Calculated properties

crystal	space group	case	theory	remark	result
CSi6Sn	P-42m	-1.5% biaxial strain in the (001) plane	GGA-PBE	-	cell length a 5.297 Å; c-axis length 5.322 Å; D_calc 3.327 g cm⁻³; mean NN distance 2.163 Å; shortest bond length from Si to its first coordination sphere 2.016 Å; maximum distance from Si to its first-shell neighbors 2.364 Å
ReSSe	P63mc	-	PBE+D3(BJ)	-	cell length a 3.131 Å; c-axis length 12.63 Å; D_calc 9.207 g cm⁻³; mean NN distance 2.437 Å; shortest bond length from Se to its first coordination sphere 2.581 Å; maximum distance from Se to its first-shell neighbors 2.581 Å
GeSiCSn	R3m	+2.4% biaxial strain in the (10-10) plane	GGA-PBE	-	cell length a 3.687 Å; c-axis length 39.01 Å; D_calc 4.920 g cm⁻³; mean NN distance 2.192 Å; shortest bond length from Si to its first coordination sphere 1.934 Å; maximum distance from Si to its first-shell neighbors 2.471 Å
Nb2O8RuV	Immm	-1% biaxial strain in the (001) plane	GGA-PBEsol	doubtful	cell length a 5.844 Å; lattice constant b 6.570 Å; c-axis length 6.712 Å; D_calc 6.002 g cm⁻³; mean NN distance 1.955 Å; shortest bond length from Ru to its first coordination sphere 1.996 Å